With DFT (PBEsol), we obtain for the band of the skeletal bend at N bonded to two C, Hf and Zn (mixed with the skeletal bend at Hf bonded to three N and O; Zn-N stretch of N bonded to two C, Hf and Zn; one mode per cell) at the reacting site after the step Zn-O-H* + Hf(NMe2)4 → Zn-O-Hf(NMe2)3* + HNMe2 (earlier: ZnMe2 binds at O-H and loses Me as CH4, then H2O replaces the grafted group's Me with OH, releasing CH4) on α-cristobalite SiO₂(101) with a single-silanol density of 4.9 nm⁻² (computational cell 1.6 nm² in area) (remark: not checked against measurements; the product may have lower forms; rough, from few k-points) an infrared band strength per cell, summed over the two in-plane axes of 0.3 km/mol.